{"formula": "amorphous Al2O3 with 7.2×10¹⁴ OH/cm²", "case": "reaction O-H* + MoO2Cl2 → O-MoO2Cl* + HCl at a full inhibitor layer of CF3C2H4SH (bound by CF3C2H4SH + OH* → C3H4SF3* + H2O; 2.7 per nm²), less one molecule per cell,, cell footprint 1.11 nm², gas pressure set to 10 Pa", "xc": "transition-state theory on HSE06-D3(BJ)//r2SCAN+rVV10", "remark": "not checked against measurements; from a constrained structure, not a true saddle; one patch of a glass that a learned potential made; the slab has a lower form; with estimated vibrations", "log₁₀ of the net reaction rate per surface site (s⁻¹) at 250 °C, side reactions ignored": -0.8, "log₁₀ of the net reaction rate per surface site (s⁻¹) at 400 °C, side reactions ignored": -0.2, "log₁₀ of the net reaction rate per surface site (s⁻¹) at 550 °C, side reactions ignored": -0.1}
{"formula": "Hf0.5Zr0.5O2:Pb (Pca2₁, 3.12% cation-site substitution, 1.56% of O sites vacant for charge balance)", "case": "at zero stress, one Zr16Hf15PbO63 SQS realization, spatially uniform switching, roles of polar and spacer layers exchanged", "xc": "r2SCAN+rVV10", "remark": "not checked against measurements; another path to the same state is lower", "polarization switching barrier [meV per formula unit]": 99.3}
{"formula": "amorphous WO3 with 4.1 OH/nm² (model of the native oxide on W)", "case": "reaction O-H* + MoO2Cl2 → O-MoO2Cl* + HCl at a full inhibitor layer of butanethiol (bound by BuSH + OH* → C4H9S* + H2O; 4.1 per nm²), less one molecule per cell,, supercell area of 1.46 nm²", "xc": "r2SCAN+rVV10", "remark": "one patch of a glass that a learned potential made", "Bader charge on the reacting H atom in the transition state [e]": 0.50, "Bader charge on the reacting Mo atom in the transition state [e]": 2.55, "Bader charge on the reacting Cl atom in the transition state [e]": -0.56}
{"formula": "dissociative attachment process e + GeHBr2 → Br⁻ + GeHBr in the gas phase", "xc": "B2GP-PLYP-D3(BJ)//ωB97X-D3(BJ)", "remark": "not checked against measurements", "thermodynamic energy threshold E_thr at 0 K [eV]": -1.19}
{"formula": "W at the Ru(0001)/Ta-terminated WC-type TaN(0001) coincidence interface", "case": "area per solute 1.01 nm², supercell with 16:13 surface cells, rotation angle 13.9°, in-plane strains in TaN of 2.2% and 2.2%", "xc": "RPBE", "remark": "the same calculation in r2SCAN missed its lab check; an idealized interface, with no sites tried inside the TaN; the conductor would break within itself first", "solute-induced change in the work of separation per solute atom in the Rice-Wang model, solute on the Ru side after fracture (negative = embrittling) [eV]": -0.30}
{"formula": "the gas-phase dissociative ionization e⁻ + SiEtCl3 → SiEtCl2 + Cl⁺ + 2 e⁻", "xc": "r2SCAN-D4//ωB97X-D3(BJ)", "remark": "not checked against measurements", "thermodynamic energy threshold E_thr at 0 K [eV]": 17.71}
{"formula": "clean (010) face of orthorhombic NiSi (Pnma, shortest axis b)", "case": "C atom (bonded to H and 2 C, and to Ni of the surface; one of 2 alike) of intact adsorbed CoCp(CO)2, adsorbate coverage of 0.89 per nm²", "xc": "RPBE ΔSCF on r2SCAN+rVV10 geometries", "remark": "its lab check passed, but had no case like this; the thin slab distorts; the surface is metastable, as it has a lower form; partly dissociated, with a bond stretched by over 18%; a bond of the surface opens", "C 1s BE (vs. EF, one-point calibration to experiment) [eV]": 283.97}
{"formula": "isolated system of one neutral potassium atom and one neutral osmium atom", "case": "lowest electronic state found, classical scattering, repulsive part of the potential, vs. center-of-mass energy", "xc": "scalar-relativistic LDA", "remark": "not checked against measurements", "transport cross section at 100 eV [Å²]": 4.12, "transport cross section at 300 eV [Å²]": 2.62, "transport cross section at 1000 eV [Å²]": 1.46, "transport cross section at 3000 eV [Å²]": 0.760}
{"formula": "reaction Rh(C2H4)2(acac)* → Rh(CH3C(O)CHC(CH2)O)(C2H4)2* + H* on Rh(111) precovered with 23.5 B per nm²", "case": "1.57 nm² cell, acac: acetylacetonate", "xc": "harmonic transition-state theory on r2SCAN+rVV10//rev-vdW-DF2", "remark": "the same calculation in rev-vdW-DF2 missed its lab check on clean surfaces' barriers; an adsorbed state may be short-lived; the layer has a lower arrangement that the search missed; the search may have missed a lower arrangement of the layer; the slab's lower magnetic state isn't used", "log10(kf/s⁻¹) at 200 °C": -0.5, "log10(kf/s⁻¹) at 300 °C": 1.8, "log10(kf/s⁻¹) at 400 °C": 3.3}
{"formula": "reaction Mo((CH3)3CN)Cl* → Mo((CH3)3CN)* + Cl* on Mo(110)", "xc": "harmonic transition-state theory on r2SCAN+rVV10//rev-vdW-DF2", "remark": "the same calculation in rev-vdW-DF2 missed its lab check on barriers", "log10(kf/s⁻¹) at 200 °C": 8.8, "log10(kf/s⁻¹) at 300 °C": 9.5, "log10(kf/s⁻¹) at 400 °C": 10.0}
{"formula": "bare (10-10) surface of GaN", "case": "etch step (*N)2(*NH)GaCl → the surface without it + GaCl(g) (GaCl leaving; once the site has reacted with 1 HCl), in-plane cell area of 0.99 nm²", "xc": "HSE06-D3(BJ)//r2SCAN+rVV10", "remark": "it's only for a move to another site; the saddle covers only part of the step; the saddle may be that of another motion", "calculated Eg of the thin slab at the TS, surface states included [eV]": 2.58}
{"formula": "bare W(110)", "case": "C atom (in C2H5Zn; bonded to 3 H and C) of reacted ZnEt2 (split into C2H5Zn (on W) and C2H5 (on W)), coverage 0.88 per nm²", "xc": "r2SCAN ΔSCF on r2SCAN+rVV10 geometries", "remark": "not checked against measurements; other products may be lower; a charge-transfer final state, so the main line may lie higher", "ΔBE (C 1s, adsorbate-free surface WF added) vs. C bonded to 3 H and C in DEZn gas [eV]": -1.18, "final-state (screening) part of the C 1s shift (relative to C bonded to 3 H and C in gaseous ZnEt2, after adding the adsorbate-free surface's work function) [eV]": -1.82}
{"formula": "gas-phase reaction CH2CCHC(CH2)OH → CH2CCHCCH + H2O", "xc": "transition-state theory on CCSD(T)//PBE0-D3(BJ) with Lindemann falloff", "remark": "the same calculation in ωB97M-V missed its lab check on main-group rates", "log10 of the rate constant in s⁻¹ at 300 °C in 100 Pa of N2": -14.4}
{"formula": "an adlayer of NH3 on Si-terminated ZrSi2(021) (axes c < a < b)", "case": "0.92 nm² cell", "xc": "optB88-vdW//rev-vdW-DF2", "remark": "not checked against measurements", "mean adsorption energy per adsorbate at 1.1 per nm² (negative values mean binding) [eV]": -0.96, "mean adsorption energy per adsorbate at 2.2 per nm² (negative values mean binding) [eV]": -0.87, "mean adsorption energy per adsorbate at 3.3 per nm² (negative values mean binding) [eV]": -0.78, "mean adsorption energy per adsorbate at 4.4 per nm² (negative values mean binding) [eV]": -0.71, "mean adsorption energy per adsorbate at 5.5 per nm² (negative values mean binding) [eV]": -0.61, "mean adsorption energy per adsorbate at 6.6 per nm² (negative values mean binding) [eV]": -0.54}
{"formula": "gaseous Mo(MeCp)(CO)2⁺", "case": "triplet, cation of: dicarbonyl(methylcyclopentadienyl)molybdenum", "xc": "ωB97M-V//ωB97X-D3(BJ)", "remark": "the singlet is spin-contaminated, so the true gap may differ much; a ground state's spin is unsure", "E(singlet) − E(triplet) [eV]": 0.03}
{"formula": "Si", "case": "Hf_i, charge +1, spin 3/2, about Td symmetry, nucleus: Si with 4 Si at 2.35 to 2.36 Å, 5.96 Å from the atom with the most spin, mean of 12 alike", "xc": "DD-PBE0 on HSE06 geometries", "∫(ρ↑ − ρ↓) dV over the atom's Voronoi cell [electrons]": 0.008}
{"formula": "hexagonal Ru", "sg": "P63/mmc, no. 194", "case": "migration of the O interstitial, along the [001] axis of maximum diffusivity", "xc": "r2SCAN+rVV10 + harmonic transition-state theory on rescaled r2SCAN geometries and vibrations", "remark": "the same calculation in r2SCAN missed its lab check on diffusivities; reaching this path from the most stable site may cost more", "log10 diffusivity (m²/s, T = 100 °C)": -21.9, "log10 diffusivity (m²/s, T = 400 °C)": -15.0, "log10 diffusivity (m²/s, T = 800 °C)": -11.8, "diffusion Ea (local Arrhenius slope, 400 °C) [eV]": 1.14, "common logarithm of the diffusion frequency factor D₀ in m²/s at 400 °C": -6.5}
{"formula": "tetragonal Mo5Si3", "sg": "I4/mcm, no. 140", "case": "Si_i", "xc": "DFT-PBEsol", "remark": "not checked against measurements", "effective energy of formation of the defect at 300 °C, stoichiometric crystal [eV]": 4.74}
{"formula": "reaction iPr-amd* → CH3CH(CH2)NC(CH3)NCH(CH3)CH3* + H* on Co/Si-terminated CoSi(100)", "case": "iPr-amd: N,N'-diisopropylacetamidinate", "xc": "harmonic transition-state theory on RPBE//rev-vdW-DF2", "log10(kf/s⁻¹) at 200 °C": 5.1, "log10(kf/s⁻¹) at 300 °C": 6.3, "log10(kf/s⁻¹) at 400 °C": 7.1, "log10 of the backward rate constant in site⁻¹ s⁻¹ at 300 °C and unit coverages": 8.1}
{"formula": "hydroxylated monoclinic ZrO2(-111), with 4.5 bridging OH per nm²", "case": "surface Zr atom (bonded to 6 O, and to O of the adsorbate; 1.5 Å below the adsorbate-free surface's top heavy atom; one of 2 alike) beside intact adsorbed RuO4, coverage 0.75 per nm²", "xc": "PBEsol ΔSCF on r2SCAN+rVV10 geometries", "remark": "its lab check passed, but had no case like this; a bond of the surface opens; less sure for a transition metal in a compound", "Zr 3d5/2 CLS relative to the substrate component [eV]": -0.02}
{"formula": "AlN (wurtzite), In content 12.5% and La content 12.5% of cation sites", "case": "zero external stress, random alloy modelled by one Al36In6La6N48 SQS, no domain walls", "xc": "r2SCAN+rVV10", "remark": "not checked against measurements", "C11 [GPa]": 291, "C12 [GPa]": 129, "C13 [GPa]": 106, "C33 [GPa]": 292, "C44 [GPa]": 80}
{"formula": "amorphous Si3N4 with 4.3 NH2 and 4.3 NH per nm²", "case": "(diisopropylamino)silane adsorbed, 1.16 nm² cell", "xc": "transition-state theory on HSE06-D3(BJ)//r2SCAN+rVV10", "remark": "not checked against measurements; one patch of a glass that a learned potential made; the slab has a lower form", "activation energy for molecular desorption from the Arrhenius equation at 250 °C [eV]": 0.70, "log10 k_des (k_des in s⁻¹) for desorption of the intact molecule at 150 °C": 9.4, "log10 k_des (k_des in s⁻¹) for desorption of the intact molecule at 250 °C": 11.0, "log10 k_des (k_des in s⁻¹) for desorption of the intact molecule at 350 °C": 12.1, "log10 k_des (k_des in s⁻¹) for desorption of the intact molecule at 450 °C": 12.8}
{"formula": "gas-phase protolysis Ir(MeCp)(chd) + HCOOH → Ir(HCOO)(chd) + MeCpH", "case": "MeCpH: 1-methylcyclopentadiene, chd: 1,3-cyclohexadiene", "xc": "PW6B95-D3(BJ)//ωB97X-D3(BJ)", "remark": "the same calculation in ωB97M-V missed its lab check on activation energies", "298 K activation enthalpy for the singlet channel measured from the separated-reactant asymptote [kJ/mol]": 139.7}
{"formula": "amorphous HfO2 on an amorphous Al2O3 substrate", "case": "Hf atom (bonded to 5 O at 2.02 to 2.34 Å and 1 Hf at 3.43 Å; 1.9 Å from the defect's centre; 2.2 Å into the amorphous HfO2 from the interface) at an O vacancy (charge 0; 3.1 Å into the amorphous HfO2 from the interface) in a stack", "xc": "hybrid DFT (HSE06)", "remark": "one small model of the interface", "IAO-derived net atomic charge q(Hf) in the ground state [e]": 1.32}
{"formula": "pre-reactive complex for the protonolysis reaction MoO2I2 + HCOOH → MoO2(HCOO)I + HI in the gas phase", "case": "spin multiplicity 1", "xc": "ωB97X-D3(BJ)", "entropy relative to the separated reactants at 298 K and 1 bar [J/(mol K)]": -167.2, "q_Hirshfeld (first reactant fragment) [e]": -0.09}
{"formula": "Cu adatom on freestanding pristine 1H-MoS2 monolayer, biaxially stretched by 2%", "case": "at its landing site", "xc": "r2SCAN+rVV10", "remark": "this method missed its lab check", "distance from the sheet's mid-plane [Å]": 2.63}
{"formula": "amorphous In-Ga-Zn oxide (In:Ga:Zn = 2:1:2)", "case": "O atom (bonded to 2 In, 1 Ga and 1 Zn; 2.60 Å from the defect) at an O vacancy (charge 0; the missing O was bonded to 1 In, 1 Ga and 2 Zn; nearest metals Zn at 1.6 Å, Ga at 1.8 Å, Zn at 1.8 Å, In at 2.9 Å and Zn at 3.4 Å)", "xc": "DFT (r2SCAN)", "remark": "not checked against measurements; a learned potential made the glass; with the core hole its sign may differ", "ΔEB(O 1s, initial state) with respect to the pristine-film O average [eV]": 0.04, "defect-induced initial-state shift in the O 1s binding energy of the same atom [eV]": 0.09}
{"formula": "InGaZnO4 quenched into the amorphous state at 3 K ps⁻¹", "case": "O atom (bonded to 1 Ga and 3 Zn; 2.68 Å from the defect) at interstitial H (charge +1; as a hydroxyl; nearest metals Zn at 2.4 Å, Zn at 2.5 Å, In at 2.7 Å, Ga at 2.7 Å and Zn at 2.8 Å)", "xc": "DFT (r2SCAN)", "remark": "such values missed their lab check; a learned potential made the glass; includes a lasting rearrangement of the glass", "C_Q(¹⁷O) [MHz]": -3.18, "quadrupolar asymmetry parameter ηQ": 0.81}
{"formula": "amorphous HfO2 with 6.7×10¹⁴ OH/cm²", "case": "H2O adsorbed on a full inhibitor layer of trichloro(propyl)silane (bound by Si(nPr)Cl3 + H* → SiC3H7Cl2* + HCl; 2.5 per nm²), cell footprint 1.19 nm², gas pressure set to 10 Pa", "xc": "transition-state theory on r2SCAN+rVV10", "remark": "this method missed its lab check on layers' densities and losses; one patch of a glass that a learned potential made", "lg θeq for molecular adsorption at 250 °C, with no reactions considered": -4.4}
{"formula": "dried amorphous SiO2 surface exposing strained Si sites (free OH density 1.4 nm⁻²)", "case": "reaction O-H* + Ge2H6 → O-GeH2(GeH3)* + H2, supercell area of 1.45 nm²", "xc": "r2SCAN+rVV10", "remark": "not checked against measurements; one patch of a glass that a learned potential made; the slab has a lower form", "energy of the adsorbed products relative to the separated reactants [eV]": -0.53, "reaction energy between isolated reactants and isolated products [eV]": -0.47, "product desorption energy [eV]": 0.05}
{"formula": "[Co(C3H4N2)(OH)(H2O)4]⁺ in aqueous solution", "case": "octahedral, quartet, ligand bound by 1 ring N, protonated at ring N; ligand, in any protonation state: pyrazole", "xc": "ωB97M-V/SMD//B3LYP-D4 with 12 explicit outer waters", "sum of IAO charges on the outer-shell water molecules [e]": 0.17}
{"formula": "antipolar orthorhombic (Pbca) ZrO2 doped with 12.5 cat.% Cr, charge-compensated by oxygen vacancies on 3.12% of the O sites", "case": "zero stress, one Zr28Cr4O62 special quasirandom structure (SQS)", "xc": "DFT (LDA)", "remark": "not checked against measurements", "pseudocubic short-axis length [Å]": 4.976, "middle pseudocubic lattice parameter [Å]": 4.994, "largest of the three pseudocubic cell lengths [Å]": 5.152}